Relaxed structures from a DFT study of one P atom on free-standing monolayer 1H-MoS2 with O in place of one S of the upper face

They can include metastable forms, forms that only their symmetry keeps from distorting, and reference structures, such as a clean host or a free molecule. Many lattices were held, and may come from another functional. Learned potentials proposed many of the starting structures, and made any amorphous part.

A sheet (27 Mo, 1 O, 1 P and 53 S atoms, net moment 1 μB), relaxed in r2SCAN+rVV10:
82
Lattice="14.2902 8.2505 0 -14.2902 8.2505 0 0 0 17" pbc="T T F"
S -4.786 2.763 6.598
S -1.596 2.798 6.639
S -9.539 5.507 6.618
S -6.361 5.523 6.602
S -3.185 5.54 6.613
S 6.335 5.497 6.645
S 1.563 8.239 6.648
S 4.732 8.23 6.627
S 7.9 8.238 6.613
S 11.069 8.234 6.638
S -7.942 8.273 6.626
S -4.761 8.287 6.627
S -1.593 8.265 6.646
S -6.355 11.027 6.647
S 3.154 10.991 6.626
S 6.327 10.997 6.602
S 1.573 2.695 6.722
S 4.739 2.763 6.666
S -0.004 5.485 6.666
S 3.149 5.473 6.668
S 9.537 5.511 6.665
S -11.137 8.272 6.677
S -3.165 11.036 6.667
S -0.023 11.014 6.666
S -1.547 13.791 6.721
S 1.557 13.759 6.677
S -0.045 0.026 6.822
Mo -1.734 1.001 8.226
Mo -6.375 3.681 8.154
Mo -3.214 3.713 8.168
Mo -0.021 3.664 8.249
Mo 3.156 3.656 8.248
Mo 6.342 3.674 8.212
Mo -11.1 6.409 8.207
Mo -7.941 6.426 8.171
Mo -4.777 6.442 8.172
Mo -1.603 6.428 8.201
Mo 1.574 6.415 8.221
Mo 4.745 6.41 8.206
Mo 7.92 6.424 8.2
Mo 11.106 6.437 8.248
Mo -9.509 9.171 8.212
Mo -6.352 9.183 8.191
Mo -3.179 9.186 8.206
Mo -0.012 9.171 8.213
Mo 3.161 9.159 8.192
Mo 6.322 9.166 8.172
Mo 9.467 9.177 8.168
Mo -4.769 11.93 8.22
Mo -1.589 11.939 8.248
Mo 1.593 11.9 8.213
Mo 4.754 11.914 8.172
Mo -12.666 9.116 8.307
Mo 0.063 14.661 8.307
S -4.808 2.775 9.718
S -9.505 5.487 9.743
S -6.361 5.506 9.723
S -3.21 5.527 9.744
S -4.773 8.26 9.75
S 4.75 8.253 9.75
S 7.898 8.266 9.743
S 6.342 11.006 9.724
S 1.563 2.728 9.825
S -1.667 2.826 9.781
S -0.022 5.518 9.782
S 3.164 5.506 9.785
S 6.34 5.509 9.766
S 9.5 5.51 9.78
O -13.69 7.904 9.771
S -11.02 8.225 9.794
S -7.916 8.244 9.751
S -1.602 8.255 9.767
S 1.581 8.256 9.768
S 11.008 8.28 9.78
S -9.519 11 9.784
S -6.36 11.003 9.767
S -3.188 11.008 9.784
S 0.003 10.994 9.784
S 3.192 10.984 9.751
S 1.657 13.682 9.795
S -1.582 13.783 9.824
P 13.593 8.652 10.402

A sheet (27 Mo, 1 O, 1 P and 53 S atoms, net moment 1 μB), relaxed in r2SCAN+rVV10:
82
Lattice="14.2902 8.2505 0 -14.2902 8.2505 0 0 0 17" pbc="T T F"
S 0 16.463 6.223
S -1.601 2.746 6.317
S 1.599 2.745 6.318
S -0.001 5.511 6.342
S -11.119 8.269 6.337
S 11.117 8.271 6.334
S -4.774 2.759 6.354
S 4.772 2.757 6.355
S -9.537 5.512 6.368
S -6.357 5.508 6.365
S -3.18 5.505 6.354
S 3.177 5.505 6.355
S 6.354 5.508 6.365
S 9.533 5.512 6.366
S -7.942 8.261 6.368
S -4.764 8.26 6.372
S -1.587 8.263 6.376
S 1.584 8.263 6.376
S 4.761 8.259 6.372
S 7.938 8.262 6.366
S -6.339 11.013 6.376
S -3.161 11.017 6.396
S -0.001 11.011 6.411
S 3.159 11.017 6.396
S 6.336 11.013 6.377
S -1.55 13.763 6.444
S 1.548 13.763 6.447
Mo -1.539 0.903 7.842
Mo 1.537 0.903 7.844
Mo -6.353 3.675 7.924
Mo -3.172 3.661 7.902
Mo -0.002 3.655 7.877
Mo 3.169 3.66 7.903
Mo 6.351 3.675 7.924
Mo -7.943 6.427 7.927
Mo -4.763 6.417 7.922
Mo -1.589 6.411 7.915
Mo 1.586 6.411 7.916
Mo 4.761 6.417 7.923
Mo 7.94 6.427 7.926
Mo -11.113 6.452 7.917
Mo 11.111 6.452 7.913
Mo -9.542 9.18 7.917
Mo -6.355 9.175 7.93
Mo -3.179 9.166 7.939
Mo 3.176 9.165 7.939
Mo 6.352 9.175 7.93
Mo 9.54 9.181 7.915
Mo -4.756 11.932 7.943
Mo 4.753 11.932 7.944
Mo -0.001 9.162 7.952
Mo -1.574 11.906 7.987
Mo 1.572 11.904 7.989
Mo -0.002 14.768 7.956
O -0.002 0.068 8.932
S -1.561 2.707 9.436
S 1.557 2.707 9.438
S -4.752 2.758 9.474
S 4.751 2.758 9.475
S -9.527 5.526 9.493
S -6.351 5.507 9.483
S -3.17 5.485 9.472
S -0.002 5.472 9.46
S 3.167 5.485 9.473
S 6.349 5.507 9.483
S 9.526 5.527 9.491
S -4.773 8.245 9.489
S -1.595 8.229 9.494
S 1.592 8.229 9.494
S 4.77 8.245 9.489
S -11.178 8.285 9.461
S -7.955 8.264 9.483
S 7.954 8.265 9.482
S 11.175 8.285 9.459
S -6.355 11.011 9.49
S -3.192 10.982 9.513
S -0.002 10.975 9.541
S 3.191 10.98 9.514
S 6.353 11.011 9.491
S -1.688 13.699 9.65
S 1.694 13.694 9.656
P 0.004 14.254 10.777

A sheet (27 Mo, 1 O, 1 P and 53 S atoms, net moment 1 μB), relaxed in r2SCAN+rVV10:
82
Lattice="14.2902 8.2505 0 -14.2902 8.2505 0 0 0 17" pbc="T T F"
S -0.001 0.012 6.247
S -1.623 13.732 6.205
S 1.62 13.732 6.205
S -4.763 2.763 6.291
S -1.599 2.753 6.273
S 1.596 2.753 6.273
S 4.761 2.764 6.291
S -9.524 5.516 6.273
S -6.355 5.513 6.289
S -3.182 5.508 6.286
S -0.001 5.505 6.28
S 3.179 5.508 6.286
S 6.353 5.513 6.289
S 9.521 5.516 6.274
S -11.127 8.286 6.275
S -7.951 8.267 6.291
S -4.775 8.259 6.286
S -1.595 8.254 6.275
S 1.591 8.254 6.274
S 4.772 8.259 6.285
S 7.949 8.267 6.291
S 11.124 8.286 6.276
S -6.359 11.011 6.285
S -3.189 11 6.266
S -0.001 11 6.256
S 3.186 11 6.265
S 6.356 11.011 6.284
Mo -0.001 14.627 7.689
Mo -1.566 0.934 7.826
Mo 1.564 0.934 7.826
Mo -6.353 3.68 7.849
Mo -3.173 3.677 7.847
Mo -0.001 3.663 7.833
Mo 3.171 3.677 7.847
Mo 6.35 3.68 7.849
Mo -11.131 6.436 7.814
Mo -7.947 6.43 7.844
Mo -4.768 6.428 7.847
Mo -1.59 6.424 7.839
Mo 1.587 6.424 7.839
Mo 4.765 6.428 7.847
Mo 7.944 6.43 7.845
Mo 11.128 6.436 7.814
Mo -6.359 9.18 7.847
Mo -3.179 9.177 7.836
Mo -0.001 9.175 7.825
Mo 3.176 9.177 7.835
Mo 6.356 9.18 7.846
Mo -4.762 11.93 7.834
Mo -1.594 11.929 7.806
Mo 1.591 11.929 7.806
Mo 4.759 11.93 7.833
Mo -9.543 9.182 7.851
Mo 9.54 9.182 7.851
O 0 0.165 9.156
S -1.542 13.798 9.342
S 1.539 13.798 9.341
S -1.578 2.745 9.4
S 1.575 2.745 9.399
S -4.762 2.764 9.41
S 4.759 2.764 9.411
S -9.554 5.518 9.387
S -6.36 5.514 9.407
S -3.175 5.513 9.404
S -0.002 5.5 9.395
S 3.171 5.513 9.404
S 6.357 5.515 9.407
S 9.551 5.519 9.388
S -11.157 8.254 9.391
S -7.951 8.263 9.406
S -4.765 8.265 9.402
S -1.586 8.264 9.392
S 1.584 8.264 9.392
S 4.762 8.266 9.401
S 7.948 8.263 9.406
S 11.154 8.254 9.391
S -6.345 11.017 9.403
S -3.166 11.02 9.386
S -0.001 11.021 9.368
S 3.164 11.02 9.385
S 6.343 11.017 9.402
P 0 0.162 10.795

A sheet (27 Mo, 1 O, 1 P and 53 S atoms, net moment 1 μB), relaxed in r2SCAN+rVV10:
82
Lattice="14.2902 8.2505 0 -14.2902 8.2505 0 0 0 17" pbc="T T F"
S 0.001 16.476 6.049
S -1.603 2.739 6.234
S 1.603 2.737 6.233
S 0.001 5.515 6.215
S -11.108 8.253 6.21
S 11.105 8.251 6.206
S -3.182 10.992 6.249
S 0 10.987 6.234
S 3.18 10.993 6.25
S -4.775 13.739 6.239
S -1.585 13.73 6.199
S 1.585 13.73 6.2
S 4.772 13.74 6.241
S -4.761 2.759 6.264
S 4.76 2.758 6.261
S -6.353 5.496 6.269
S -3.186 5.492 6.256
S 3.184 5.492 6.254
S 6.351 5.495 6.267
S -4.774 8.245 6.266
S -1.595 8.247 6.251
S 1.594 8.247 6.25
S 4.772 8.246 6.265
S -7.95 8.253 6.265
S 7.948 8.253 6.264
S -6.36 10.994 6.265
S 6.358 10.995 6.266
Mo -12.784 9.091 7.704
Mo 12.782 9.086 7.699
Mo 0 14.712 7.708
Mo -3.175 3.666 7.815
Mo 0.003 3.67 7.757
Mo 3.173 3.664 7.81
Mo -7.952 6.415 7.818
Mo -4.765 6.414 7.827
Mo -1.588 6.406 7.801
Mo 1.587 6.407 7.8
Mo 4.764 6.413 7.824
Mo 7.949 6.414 7.816
Mo -9.556 9.169 7.813
Mo -6.362 9.165 7.827
Mo -3.177 9.166 7.816
Mo 0 9.164 7.804
Mo 3.176 9.166 7.815
Mo 6.359 9.164 7.826
Mo 9.555 9.168 7.812
Mo -7.943 11.913 7.828
Mo -4.761 11.916 7.812
Mo -1.579 11.92 7.789
Mo 1.578 11.921 7.79
Mo 4.759 11.917 7.813
Mo 7.941 11.913 7.83
Mo -3.162 14.664 7.768
Mo 3.159 14.666 7.771
O -0.001 16.455 8.806
S 0.001 5.475 9.34
S -11.203 8.243 9.325
S 11.202 8.241 9.322
S -1.546 13.794 9.317
S 1.543 13.795 9.318
S -1.462 2.613 9.393
S 1.458 2.615 9.405
S 4.743 2.74 9.381
S -6.361 5.502 9.384
S -3.167 5.493 9.379
S 3.166 5.49 9.376
S 6.358 5.501 9.382
S -1.584 8.242 9.366
S 1.584 8.241 9.365
S 7.967 8.249 9.376
S -7.97 8.25 9.377
S -4.765 8.253 9.383
S 4.763 8.251 9.381
S -6.347 11.001 9.382
S -3.16 11.011 9.365
S -0.001 11.008 9.356
S 3.159 11.011 9.366
S 6.344 11 9.383
S 9.543 10.989 9.383
S -4.733 13.758 9.359
S 4.73 13.759 9.361
P -0.026 2.406 10.951

A sheet (27 Mo, 1 O, 1 P and 53 S atoms, net moment 1 μB), relaxed in r2SCAN+rVV10:
82
Lattice="14.2902 8.2505 0 -14.2902 8.2505 0 0 0 17" pbc="T T F"
P -14.241 8.266 5.852
S 14.271 8.25 7.838
S -1.607 2.737 7.991
S 1.603 2.749 7.981
S -4.774 2.755 8.022
S 4.77 2.755 8.016
S -6.355 5.502 8.029
S -3.181 5.497 8.026
S -0.003 5.498 8.013
S 3.178 5.5 8.022
S 6.352 5.503 8.028
S 9.528 5.503 8.013
S -1.591 8.246 8.029
S 1.588 8.247 8.028
S -11.108 8.262 7.978
S -7.939 8.253 8.022
S -4.765 8.25 8.033
S 4.762 8.251 8.034
S 7.937 8.255 8.026
S 11.115 8.275 7.995
S -6.349 11.001 8.027
S -3.174 10.998 8.023
S -0.002 10.991 8.019
S 3.172 10.998 8.024
S 6.346 11.001 8.03
S -1.572 13.738 7.989
S 1.575 13.741 7.982
S 4.761 13.75 8.013
Mo -1.557 0.906 9.529
Mo -0.004 3.642 9.549
Mo -12.737 9.139 9.491
Mo 0.013 14.705 9.51
Mo 3.151 14.679 9.547
Mo -6.356 3.669 9.588
Mo -3.174 3.655 9.576
Mo 3.169 3.655 9.569
Mo 6.351 3.667 9.584
Mo -7.949 6.422 9.581
Mo -4.766 6.414 9.59
Mo -1.589 6.408 9.582
Mo 1.587 6.407 9.581
Mo 4.761 6.413 9.589
Mo 7.945 6.421 9.583
Mo 11.134 6.43 9.551
Mo -9.542 9.168 9.569
Mo -6.356 9.169 9.588
Mo -3.175 9.169 9.589
Mo -0.002 9.163 9.585
Mo 3.171 9.168 9.589
Mo 6.352 9.169 9.59
Mo 9.536 9.17 9.577
Mo -4.757 11.923 9.581
Mo -1.581 11.926 9.573
Mo 1.579 11.928 9.571
Mo 4.754 11.922 9.582
O -14.287 8.25 10.534
S -4.758 2.746 11.141
S -1.564 2.704 11.12
S 1.561 2.688 11.101
S 4.751 2.744 11.134
S -9.558 5.518 11.127
S -6.362 5.504 11.146
S -3.172 5.485 11.143
S 0 5.466 11.127
S 3.167 5.481 11.14
S 6.357 5.501 11.144
S 9.554 5.516 11.128
S -1.587 8.242 11.145
S 1.584 8.241 11.145
S 4.761 8.249 11.148
S -11.183 8.259 11.104
S -7.96 8.255 11.14
S -4.766 8.252 11.147
S 7.953 8.253 11.143
S 11.166 8.251 11.117
S -6.348 11.007 11.143
S -3.165 11.015 11.141
S -0.001 11.01 11.136
S 3.162 11.014 11.141
S 6.342 11.006 11.146
S -1.554 13.8 11.107
S 1.552 13.8 11.113

A sheet (27 Mo, 1 O, 1 P and 53 S atoms, net moment 1 μB), relaxed in r2SCAN+rVV10:
82
Lattice="14.2902 8.2505 0 -14.2902 8.2505 0 0 0 17" pbc="T T F"
P -1.572 13.639 5.922
S 0.014 0.016 7.768
S -4.763 2.77 7.948
S -1.591 2.757 7.91
S 1.608 2.764 7.907
S 4.777 2.77 7.944
S -9.516 5.515 7.94
S -3.171 5.512 7.95
S 0.008 5.521 7.934
S 9.533 5.522 7.944
S -11.107 8.279 7.912
S 11.116 8.276 7.919
S -3.171 11.009 7.946
S 0.013 11.003 7.937
S -1.57 13.775 7.916
S 1.582 13.767 7.91
S -6.345 5.517 7.957
S 3.187 5.515 7.951
S 6.359 5.52 7.959
S -7.934 8.27 7.951
S -4.76 8.264 7.958
S -1.583 8.264 7.953
S 1.6 8.264 7.953
S 4.772 8.269 7.963
S 7.948 8.27 7.959
S -6.341 11.02 7.957
S 3.178 11.02 7.953
S 6.356 11.015 7.96
Mo -1.517 0.897 9.422
Mo 1.533 0.904 9.42
Mo 0.042 14.767 9.438
Mo -6.345 3.684 9.516
Mo -3.162 3.668 9.498
Mo 0.008 3.665 9.469
Mo 3.177 3.669 9.497
Mo 6.357 3.684 9.514
Mo -11.125 6.441 9.475
Mo -7.94 6.437 9.509
Mo -4.755 6.429 9.516
Mo -1.579 6.424 9.506
Mo 1.593 6.425 9.506
Mo 4.768 6.431 9.519
Mo 7.953 6.434 9.515
Mo 11.108 6.455 9.5
Mo -9.536 9.186 9.498
Mo -6.348 9.183 9.515
Mo -3.171 9.185 9.514
Mo 0.011 9.183 9.51
Mo 3.18 9.187 9.517
Mo 6.362 9.185 9.522
Mo 9.552 9.189 9.505
Mo -4.747 11.943 9.51
Mo -1.568 11.92 9.49
Mo 4.764 11.941 9.511
Mo 1.58 11.952 9.497
O 0.01 0.036 10.515
S -1.546 2.702 11.023
S 1.564 2.705 11.025
S -11.182 8.275 11.025
S 11.197 8.288 11.039
S -1.536 13.819 11.005
S 1.565 13.823 11.04
S -4.744 2.764 11.068
S 4.758 2.76 11.064
S -9.546 5.533 11.057
S -6.35 5.519 11.073
S -3.159 5.497 11.066
S 0.007 5.485 11.052
S 3.173 5.498 11.067
S 6.36 5.517 11.076
S 9.548 5.526 11.073
S -7.953 8.271 11.068
S -4.757 8.265 11.074
S -1.579 8.261 11.068
S 1.593 8.259 11.071
S 4.768 8.268 11.078
S 7.967 8.27 11.073
S -6.339 11.022 11.07
S -3.156 11.028 11.068
S 0.008 11.026 11.065
S 3.165 11.036 11.066
S 6.353 11.024 11.076

A sheet (27 Mo, 1 O, 1 P and 53 S atoms, net moment 3 μB), relaxed in r2SCAN+rVV10:
82
Lattice="14.2902 8.2505 0 -14.2902 8.2505 0 0 0 17" pbc="T T F"
P -0.014 2.021 5.42
S -0.001 16.493 8.269
S -1.601 2.741 8.418
S 1.598 2.74 8.413
S 4.767 2.751 8.449
S -0.001 5.501 8.439
S -11.119 8.259 8.412
S 11.117 8.258 8.413
S 9.521 11.001 8.448
S -4.766 13.746 8.443
S -1.576 13.743 8.418
S 1.573 13.742 8.417
S 4.764 13.746 8.442
S -6.352 5.5 8.46
S -3.179 5.495 8.455
S 3.177 5.494 8.456
S 6.351 5.5 8.461
S -4.764 8.249 8.466
S -1.59 8.248 8.46
S 1.588 8.248 8.461
S 4.763 8.248 8.466
S -7.943 8.251 8.454
S 7.941 8.25 8.455
S -6.35 10.998 8.461
S -3.172 10.999 8.457
S -0.001 10.993 8.452
S 3.17 10.999 8.457
S 6.348 10.997 8.461
Mo -12.769 9.127 9.921
Mo 12.767 9.126 9.922
Mo -0.001 14.738 9.93
Mo -3.171 3.648 10.003
Mo 0 3.643 9.973
Mo 3.168 3.648 10.004
Mo -7.949 6.418 10.012
Mo -4.763 6.411 10.021
Mo -1.587 6.405 10.011
Mo 1.585 6.405 10.012
Mo 4.761 6.411 10.021
Mo 7.948 6.417 10.013
Mo -9.548 9.167 10
Mo -6.358 9.165 10.021
Mo -3.174 9.169 10.022
Mo -0.001 9.165 10.019
Mo 3.172 9.168 10.022
Mo 6.356 9.165 10.021
Mo 9.545 9.166 10.001
Mo -7.94 11.914 10.018
Mo -4.757 11.92 10.014
Mo -1.578 11.929 10.005
Mo 1.576 11.929 10.005
Mo 4.755 11.92 10.014
Mo 7.939 11.914 10.017
Mo -3.158 14.675 9.977
Mo 3.156 14.675 9.976
O -0.001 16.499 11.016
S -1.555 2.679 11.528
S 1.553 2.679 11.528
S -11.193 8.254 11.527
S 11.191 8.254 11.528
S -1.547 13.81 11.533
S 1.545 13.81 11.532
S -6.359 5.499 11.575
S -3.168 5.478 11.571
S -0.001 5.464 11.557
S 3.166 5.478 11.572
S 6.357 5.499 11.576
S -4.765 8.248 11.579
S -1.587 8.241 11.576
S 1.585 8.241 11.576
S 4.763 8.248 11.58
S -7.964 8.251 11.57
S 7.962 8.251 11.571
S -9.541 10.99 11.568
S -6.348 11.002 11.577
S -3.163 11.015 11.574
S -0.001 11.012 11.571
S 3.161 11.015 11.574
S 6.346 11.003 11.576
S 9.539 10.99 11.568
S -4.735 13.765 11.56
S 4.734 13.765 11.559

A sheet (27 Mo, 1 O, 1 P and 53 S atoms, net moment 1 μB), relaxed in r2SCAN+rVV10:
82
Lattice="14.2902 8.2505 0 -14.2902 8.2505 0 0 0 17" pbc="T T F"
S -0.002 0.002 6.242
S -4.767 2.752 6.231
S -1.586 2.777 6.222
S 1.585 2.764 6.226
S 4.765 2.753 6.236
S -9.52 5.495 6.233
S -6.348 5.501 6.235
S -3.177 5.506 6.239
S -0.001 5.504 6.244
S 3.174 5.503 6.241
S 6.347 5.499 6.239
S 9.52 5.495 6.238
S -11.081 8.238 6.199
S -1.587 8.249 6.243
S 1.585 8.247 6.243
S 4.759 8.248 6.241
S 7.928 8.249 6.235
S 11.08 8.233 6.207
S -7.928 8.25 6.235
S -4.76 8.251 6.241
S -6.35 11 6.239
S -3.179 10.996 6.238
S -0.002 10.997 6.239
S 3.178 10.992 6.236
S 6.349 10.997 6.235
S -1.599 13.74 6.214
S 1.603 13.732 6.201
Mo -3.181 3.668 7.791
Mo -0.004 3.671 7.798
Mo 3.175 3.668 7.793
Mo -11.118 6.426 7.778
Mo -7.935 6.416 7.793
Mo -4.764 6.418 7.799
Mo -1.589 6.417 7.803
Mo 1.588 6.415 7.805
Mo 4.762 6.416 7.801
Mo 7.934 6.415 7.797
Mo 11.109 6.426 7.787
Mo -12.655 9.152 7.765
Mo -9.526 9.163 7.789
Mo -6.348 9.167 7.799
Mo -3.175 9.167 7.802
Mo 0 9.166 7.801
Mo 3.174 9.165 7.801
Mo 6.347 9.166 7.797
Mo 9.522 9.167 7.788
Mo 12.656 9.172 7.769
Mo -7.938 11.916 7.797
Mo -4.763 11.916 7.799
Mo -1.593 11.92 7.792
Mo 1.593 11.92 7.79
Mo 4.763 11.913 7.794
Mo 7.937 11.917 7.793
Mo 0.018 14.636 7.755
P -0.028 0.071 9.321
S 1.591 2.731 9.346
S -9.534 5.504 9.345
S -1.574 13.768 9.337
S 1.585 13.766 9.343
S -1.597 2.743 9.352
S -6.353 5.498 9.355
S -3.179 5.496 9.359
S -0.002 5.497 9.363
S 3.175 5.495 9.362
S 6.351 5.497 9.359
S 9.53 5.505 9.352
S -11.114 8.242 9.355
S -7.939 8.247 9.354
S -4.764 8.25 9.361
S 1.587 8.25 9.363
S 4.762 8.249 9.361
S 11.108 8.25 9.356
S -1.587 8.251 9.363
S 7.938 8.25 9.354
S -9.528 10.997 9.353
S -6.351 11 9.359
S -3.174 11.004 9.36
S 0 11.007 9.352
S 3.176 11.003 9.356
S 6.35 11.001 9.355
S 9.523 11 9.351
O -0.013 0.022 10.801

A sheet (27 Mo, 1 O, 1 P and 53 S atoms, net moment 1 μB), relaxed in r2SCAN+rVV10:
82
Lattice="14.2902 8.2505 0 -14.2902 8.2505 0 0 0 17" pbc="T T F"
S -0.015 0.04 5.886
P -0.019 0.069 7.808
S -11.111 8.258 7.947
S 11.105 8.264 7.948
S -1.61 2.739 7.954
S 1.607 2.733 7.955
S -9.53 5.501 7.985
S -6.352 5.499 7.997
S -3.18 5.493 7.991
S -0.001 5.5 7.972
S 3.178 5.492 7.988
S 6.351 5.499 7.994
S 9.527 5.502 7.98
S -4.763 8.249 7.998
S -1.589 8.248 7.992
S 1.588 8.249 7.992
S 4.762 8.25 7.999
S -7.941 8.251 7.993
S 7.939 8.254 7.994
S -9.521 11.002 7.987
S -6.349 10.999 7.993
S -3.171 11.002 7.988
S 0 10.998 7.989
S 3.171 11.001 7.991
S 6.348 11 7.997
S 9.518 11.004 7.99
S -1.569 13.752 7.961
S 1.574 13.751 7.958
Mo -0.002 3.647 9.51
Mo -3.174 3.651 9.544
Mo 3.17 3.652 9.541
Mo -11.137 6.434 9.522
Mo -1.587 6.407 9.545
Mo 1.586 6.405 9.543
Mo 7.944 6.418 9.549
Mo 11.132 6.435 9.519
Mo -12.725 9.121 9.476
Mo 12.722 9.131 9.477
Mo -9.543 9.166 9.543
Mo 9.54 9.17 9.545
Mo -4.756 11.921 9.546
Mo -1.582 11.932 9.542
Mo 1.582 11.934 9.543
Mo 0.008 14.718 9.482
Mo -7.944 6.418 9.551
Mo -4.762 6.413 9.556
Mo 4.761 6.411 9.554
Mo -6.353 9.167 9.555
Mo -3.172 9.17 9.553
Mo -0.001 9.165 9.551
Mo 3.171 9.169 9.554
Mo 6.351 9.168 9.557
Mo -7.937 11.916 9.552
Mo 4.755 11.919 9.55
Mo 7.936 11.917 9.557
O 14.289 8.248 10.522
S -4.755 2.744 11.111
S -1.554 2.701 11.077
S 1.553 2.695 11.073
S 4.753 2.744 11.105
S -6.356 5.502 11.114
S -3.167 5.484 11.108
S 0 5.467 11.09
S 3.166 5.482 11.106
S 6.355 5.5 11.111
S -11.164 8.248 11.091
S -1.585 8.242 11.109
S 1.584 8.24 11.108
S 4.76 8.248 11.114
S 11.16 8.244 11.09
S -7.953 8.253 11.109
S -4.762 8.251 11.113
S 7.952 8.251 11.109
S -6.345 11.004 11.11
S -3.165 11.014 11.107
S -0.001 11.012 11.102
S 3.163 11.012 11.11
S 6.343 11.003 11.115
S -4.738 13.763 11.093
S -1.553 13.805 11.081
S 1.552 13.801 11.088
S 4.737 13.764 11.095

A sheet (27 Mo, 1 O, 1 P and 53 S atoms, net moment 1 μB), relaxed in r2SCAN+rVV10:
82
Lattice="14.2902 8.2505 0 -14.2902 8.2505 0 0 0 17" pbc="T T F"
S 0.003 0.009 5.905
S 11.115 8.288 6.04
S -1.598 2.748 6.06
S 1.599 2.747 6.058
S -4.772 2.759 6.092
S 4.769 2.752 6.096
S -9.521 5.498 6.088
S -6.354 5.503 6.106
S -3.18 5.499 6.098
S 0 5.504 6.085
S 3.178 5.496 6.1
S 6.347 5.499 6.104
S -4.769 8.247 6.109
S -1.589 8.248 6.101
S 1.593 8.244 6.104
S 4.764 8.248 6.109
S -11.114 8.262 6.061
S -7.941 8.254 6.103
S 7.939 8.255 6.098
S -6.352 10.999 6.11
S -3.192 10.993 6.091
S 0.024 10.982 6.078
S 3.175 10.999 6.104
S 6.349 11.001 6.105
S -4.782 13.738 6.08
S -1.576 13.749 6.095
S 1.582 13.743 6.058
Mo 1.524 0.886 7.566
Mo 0.001 3.649 7.62
Mo -3.171 3.653 7.645
Mo 3.168 3.651 7.648
Mo -11.129 6.424 7.621
Mo 11.104 6.462 7.609
Mo 12.755 9.132 7.564
Mo -9.545 9.169 7.649
Mo 9.546 9.174 7.642
Mo -1.566 11.888 7.635
Mo 1.573 11.922 7.648
Mo 0.027 14.763 7.573
Mo -6.353 3.668 7.663
Mo 6.349 3.666 7.665
Mo -7.947 6.42 7.66
Mo -4.764 6.412 7.666
Mo -1.587 6.408 7.655
Mo 1.587 6.406 7.657
Mo 4.76 6.412 7.666
Mo 7.94 6.419 7.654
Mo -6.357 9.167 7.669
Mo -3.177 9.165 7.66
Mo 0.003 9.165 7.658
Mo 3.175 9.167 7.665
Mo 6.354 9.168 7.664
Mo -4.761 11.92 7.662
Mo 4.758 11.923 7.66
O 0.002 0.003 8.65
S -4.751 2.745 9.212
S -1.558 2.683 9.17
S 1.555 2.687 9.173
S 4.749 2.742 9.215
S -9.553 5.515 9.206
S -6.358 5.501 9.223
S -3.167 5.481 9.215
S -0.002 5.469 9.203
S 3.166 5.48 9.217
S 6.355 5.503 9.223
S 9.547 5.525 9.203
S -4.764 8.248 9.224
S -1.586 8.242 9.217
S 1.587 8.242 9.22
S 4.764 8.249 9.224
S -11.19 8.257 9.173
S -7.962 8.253 9.219
S 7.96 8.255 9.212
S 11.187 8.262 9.18
S -6.35 11.005 9.226
S -3.161 11.006 9.216
S 0.003 11.007 9.22
S 3.162 11.014 9.216
S 6.347 11.003 9.222
P -1.621 13.754 9.169
S 1.548 13.81 9.173
S -1.515 13.86 11.095

A sheet (27 Mo, 1 O, 1 P and 53 S atoms, net moment 1 μB), relaxed in r2SCAN+rVV10:
82
Lattice="14.2902 8.2505 0 -14.2902 8.2505 0 0 0 17" pbc="T T F"
S -1.573 13.731 5.949
S -14.282 8.252 7.728
S -1.598 2.745 7.864
S 1.601 2.744 7.87
S -9.523 5.501 7.901
S -6.353 5.502 7.916
S -3.179 5.497 7.909
S -0.002 5.506 7.894
S 3.177 5.496 7.91
S 6.349 5.499 7.921
S 1.587 8.25 7.912
S -11.113 8.265 7.878
S -7.944 8.255 7.916
S -4.768 8.25 7.924
S -1.593 8.252 7.919
S 4.763 8.25 7.919
S 7.939 8.251 7.917
S 11.106 8.253 7.877
S -9.522 11.001 7.91
S -6.348 11.002 7.927
S -3.178 11 7.914
S -0.011 10.994 7.91
S 3.171 11.002 7.909
S 6.348 10.997 7.916
S 9.518 11.001 7.903
S -4.772 13.744 7.901
P -1.538 13.787 7.882
S 1.585 13.751 7.871
Mo -1.523 0.886 9.375
Mo 1.525 0.887 9.387
Mo 0.001 3.649 9.428
Mo -11.128 6.429 9.441
Mo 0.041 14.755 9.399
Mo -3.171 3.649 9.454
Mo -6.352 3.666 9.472
Mo 3.168 3.652 9.46
Mo 6.345 3.666 9.479
Mo -7.947 6.42 9.472
Mo -4.763 6.41 9.477
Mo -1.588 6.408 9.467
Mo 1.585 6.409 9.466
Mo 4.758 6.414 9.477
Mo 7.943 6.416 9.477
Mo 11.089 6.419 9.453
Mo -9.544 9.17 9.466
Mo -6.359 9.164 9.482
Mo -3.18 9.171 9.483
Mo 0.002 9.166 9.475
Mo 3.171 9.169 9.473
Mo 6.352 9.167 9.478
Mo 9.542 9.172 9.462
Mo -4.753 11.927 9.481
Mo -1.599 11.901 9.474
Mo 1.577 11.933 9.456
Mo 4.757 11.922 9.468
O -0.01 0.033 10.477
S -4.752 2.746 11.025
S -1.557 2.685 10.979
S 1.554 2.691 10.988
S 4.747 2.744 11.03
S -9.55 5.514 11.018
S -6.357 5.499 11.033
S -3.167 5.477 11.025
S -0.001 5.468 11.012
S 3.164 5.482 11.027
S 6.348 5.502 11.036
S 9.531 5.508 11.043
S -4.768 8.243 11.039
S -1.586 8.241 11.032
S 1.587 8.241 11.031
S -11.19 8.259 10.993
S -7.962 8.251 11.034
S 4.76 8.251 11.035
S 7.957 8.255 11.03
S 11.19 8.264 10.989
S -6.351 11.003 11.037
S 0.005 11.008 11.031
S 3.161 11.015 11.024
S 6.345 11.004 11.032
S -1.546 13.809 10.967
S 1.568 13.792 11.002
S -3.175 11.003 11.051
